Computed values

titanium disilicide (TiSi2) (space group Fddd, orthorhombic), C54 structure, axes b < a < c, in tension along [011], other stresses relaxed by r²SCAN (remark: not checked against measurements; approximate; only a few wavevectors were tested) -> Cauchy stress at the first lattice instability (elastic type) 25.9 GPa, relative elongation ΔL/L_0 at the first loss of stability 12.2 %
tungsten disilicide (WSi2) (space group I4/mmm, tetragonal), C11b structure, under a constant hydrostatic pressure of 4 GPa, in tension along [001], other stresses relaxed, stress and strain counted from the hydrostatic state by r²SCAN (remark: not checked against measurements; approximate; only a few wavevectors were tested) -> true stress at the onset of the first instability (soft phonon mode) 35.6 GPa, relative elongation ΔL/L_0 at the first loss of stability 9.6 %
titanium nitride (TiN) (space group Fm-3m, cubic), in tension along [100], other stresses relaxed by r²SCAN (remark: not checked against measurements; approximate; only a few wavevectors were tested) -> true stress at the onset of the first instability (soft phonon mode) 28.1 GPa, relative elongation ΔL/L_0 at the first loss of stability 7.6 %
NiAl (space group Pm-3m), in compression along [100], other stresses relaxed by r²SCAN (remark: not checked against measurements; approximate; only a few wavevectors were tested) -> true stress at the onset of the first instability (soft phonon mode) 20.8 GPa, engineering compression strain at which the crystal first becomes unstable 10.0 %